Within r2SCAN, YAlS3 in Pm-3m (at 2.5 GPa) is found to have a density of states within about 0.2 eV of the Fermi level of 0.061 states/eV per atom.

BiCuTe2 in #166 (1.5 GPa) was studied in r2SCAN, where its density of states within about 0.2 eV of the Fermi level equals 0.266 states/eV per atom and its mean Fermi velocity equals 6.456 10⁵ m/s.

Within LAK, AgCoV in #44 (biaxial ε_∥ = +3%, (001) plane) (remark: doubtful) is found to have a density of states within about 0.2 eV of the Fermi level of 0.847 states/eV per atom and a mean Fermi velocity of 2.021 10⁵ m/s.

Within PBE, CuAl in #166 is found to have a density of states within about 0.2 eV of the Fermi level of 0.331 states/eV per atom.

YNi2B2C in I4/mmm was studied in SCAN, where its density of states within about 0.2 eV of the Fermi level equals 0.470 states/eV per atom.

Nb3Si in Pm-3m was studied in PBEsol (remark: doubtful: the k-mesh, or the interpolation on it, may be too coarse), where its density of states within about 0.2 eV of the Fermi level equals 0.934 states/eV per atom and its mean Fermi velocity equals 3.050 10⁵ m/s.

Within AM05, CsCl-type AlCo (with the lattice vectors of CoFe) is found to have a density of states within about 0.2 eV of the Fermi level of 0.373 states/eV per atom and a largest spin moment on one atom of 0.000 μB.

Within WC, Li2AuGa in F-43m is found to have a density of states within about 0.2 eV of the Fermi level of 0.296 states/eV per atom and a mean Fermi velocity of 10.33 10⁵ m/s.

Within PBEsol, SnIn3Au4 in #25 (biaxial ε_∥ = +1.5%, (010) plane) (remark: doubtful: the k-mesh, or the interpolation on it, may be too coarse) is found to have a density of states within about 0.2 eV of the Fermi level of 0.310 states/eV per atom.

TaSi4C5 in #156 was studied in r2SCAN, where its density of states within about 0.2 eV of the Fermi level equals 0.229 states/eV per atom.

AuGa2 in Fm-3m was studied in PBE, where its density of states within about 0.2 eV of the Fermi level equals 0.327 states/eV per atom, its mean Fermi velocity equals 11.25 10⁵ m/s, its shear modulus (Hill average) equals 11.08 GPa, its Young's modulus (Hill average) equals 31.58 GPa, its elastic constant C11 equals 82.13 GPa and its elastic constant C12 equals 63.65 GPa.

MnCaS3 in #186 was studied in r2SCAN (remark: doubtful), where its density of states within about 0.2 eV of the Fermi level equals 0.100 states/eV per atom and its spin polarisation near the Fermi level equals 9.83 %.

Within LDA, TaNbSi2 in #123 (with the lattice vectors of HfTaSi2) is found to have a density of states within about 0.2 eV of the Fermi level of 0.656 states/eV per atom and a mean Fermi velocity of 5.330 10⁵ m/s.

SnGaRu6 in #187 (with the lattice vectors of Mn6GaSn) was studied in r2SCAN, where its density of states within about 0.2 eV of the Fermi level equals 1.277 states/eV per atom.

W2Mo3 in C2/m (-1.5% uniaxial strain along [100]) was studied in PBE, where its density of states within about 0.2 eV of the Fermi level equals 0.543 states/eV per atom.

SnNiLaH2 in #194 ([0001] axis strained uniaxially by +1.5%) was studied in LDA, where its density of states within about 0.2 eV of the Fermi level equals 0.382 states/eV per atom.

Within LDA, Zn3PSb in #25 (biaxial ε_∥ = +2.4%, (001) plane) is found to have a density of states within about 0.2 eV of the Fermi level of 0.164 states/eV per atom and a mean in-plane stress, positive in tension of 2.176 GPa.

ZnSn4Se5 in #139 (3 GPa) was studied in LDA, where its density of states within about 0.2 eV of the Fermi level equals 0.120 states/eV per atom.

Within r2SCAN, TaWRu in P3m1 is found to have a density of states within about 0.2 eV of the Fermi level of 0.915 states/eV per atom and a mean Fermi velocity of 4.431 10⁵ m/s.

Hg3SnSe2Te2 in #6 was studied in r2SCAN, where its density of states within about 0.2 eV of the Fermi level equals 0.399 states/eV per atom.

Within PBE, TaZr2HfSi4 in #47 (1.5 GPa) is found to have a density of states within about 0.2 eV of the Fermi level of 0.490 states/eV per atom.

Si5C3Ge2 in #119 ([001] axis strained uniaxially by +2.4%) was studied in PBEsol, where its density of states within about 0.2 eV of the Fermi level equals 0.235 states/eV per atom and its uniaxial stress, positive in tension equals 3.922 GPa.

GeSi3C6 in #160 (1 GPa) was studied in rev-vdW-DF2 (remark: doubtful), where its density of states within about 0.2 eV of the Fermi level equals 0.174 states/eV per atom.

calcite-type FeBO3 in #167 (NM calculation) was studied in rSCAN, where its density of states within about 0.2 eV of the Fermi level equals 0.884 states/eV per atom.

Within PBE+D3(BJ), ScAsSe2Te2 in #187 is found to have a density of states within about 0.2 eV of the Fermi level of 0.689 states/eV per atom.

Within LDA, Pt2CoFeB4 in #6 (biaxial ε_∥ = +1.6%, (100) plane) (remark: doubtful: the average over energy may be far from the value at the Fermi level itself, and can even change the other way) is found to have a density of states within about 0.2 eV of the Fermi level of 0.253 states/eV per atom.

ZrV2SSe5 in P3m1 was studied in PBE+D3(BJ), where its density of states within about 0.2 eV of the Fermi level equals 0.430 states/eV per atom, its spin polarisation near the Fermi level equals 44.60 % and its largest spin moment on one atom equals 1.064 μB.

Within RPBE, Ni in #229 is found to have a density of states within about 0.2 eV of the Fermi level of 1.653 states/eV per atom, a mean Fermi velocity of 2.668 10⁵ m/s, a spin polarisation near the Fermi level of -72.50 % and a largest spin moment on one atom of 0.630 μB. When Ni (fcc, Fm-3m) is measured, the ordered moment is 0.6 μB (for Ni, 0 K, neutron diffraction).

Within LDA, Cr3Si-type OsMo3 is found to have a density of states within about 0.2 eV of the Fermi level of 1.058 states/eV per atom.

Within PBE, Ti4C3N in #166 is found to have a density of states within about 0.2 eV of the Fermi level of 0.209 states/eV per atom.

Within WC, a 2D sheet of VTiO4 (uniaxially strained in-plane by +1.5%, normal to a shortest lattice vector, remaining dimensions unchanged) is found to have a density of states within about 0.2 eV of the Fermi level of 0.519 states/eV per atom, a spin polarisation near the Fermi level of 99.98 % and a largest spin moment on one atom of 0.776 μB.

Within r2SCAN, Ge2V2Te5 in #164 is found to have a density of states within about 0.2 eV of the Fermi level of 0.655 states/eV per atom, a spin polarisation near the Fermi level of 91.47 % and a largest spin moment on one atom of 2.285 μB.